DFT results

When Cr1 Pt3 Ti4 [P4/mmm] is calculated with PET-OMat-S (machine-learned potential), the lowest optical phonon at the zone centre (negative if imaginary) is 49.56 cm⁻¹. We ran GGA-PBEsol on Cd1 Na2 S1 Te1 [P3m1] and found that its lowest optical phonon at the zone centre (negative if imaginary) is 75.85 cm⁻¹. We ran PET-MAD-S 1.6 (machine-learned potential) on Fr4ZnP2 [R-3m] and found that its lowest optical phonon at the zone centre (negative if imaginary) is 33.61 cm⁻¹. When ReO₃ (rhenium trioxide) [P6/mmm] (at the lattice parameters of WO₃) is calculated with MACE-MPA-0 (machine-learned potential), the lowest optical phonon at the zone centre (negative if imaginary) is 149.5 cm⁻¹.